First-principles data

compound & space group & system & theory & remark & result \\
\hline
KCuFCl$_2$ & #140 & (1 0 0) slab, 7.0 Å thick film & r²SCAN & - & density of electronic states g(E) within roughly 0.2 eV on either side of the Fermi level 0.207 states/eV per atom \\
AuAg$_4$In & #156 & (11-20) slab, 7.4 Å thick film & GGA-PBEsol & - & density of electronic states g(E) within roughly 0.2 eV on either side of the Fermi level 0.325 states/eV per atom \\
Ag$_2$AsS$_3$ & #44 & - & LDA & doubtful & density of electronic states g(E) within roughly 0.2 eV on either side of the Fermi level 0.448 states/eV per atom \\
Sc$_2$Zr$_3$Ni$_2$ & #12 & (0 0 1) slab, 15.0 Å thick film & GGA-PBEsol & - & density of electronic states g(E) within roughly 0.2 eV on either side of the Fermi level 1.027 states/eV per atom \\
Mn$_3$Pt & #221 & (3 1 1) slab, 5.4 Å thick film & HSE & doubtful: the result may owe much to the strain of another method's geometry & density of electronic states g(E) within roughly 0.2 eV on either side of the Fermi level 0.341 states/eV per atom; spin polarisation in the vicinity of the Fermi level -26.20 %; largest atomic spin magnetic moment 4.334 μB \\
BaCu$_4$As$_2$ & #166 & (10-10) slab, 4.8 Å thick film & HSE & - & density of electronic states g(E) within roughly 0.2 eV on either side of the Fermi level 0.439 states/eV per atom \\
ScCoBN & #129 & - & vdW-DF3-opt2 & - & density of electronic states g(E) within roughly 0.2 eV on either side of the Fermi level 0.300 states/eV per atom \\
HfCu4Zn4 & I4/mmm & - & GGA-PBEsol & - & density of electronic states g(E) within roughly 0.2 eV on either side of the Fermi level 0.313 states/eV per atom \\